Simulation summary

With r2SCAN, we obtain for CoGaAl2 (P-3m1) a theoretical bandgap energy of 0.00 eV.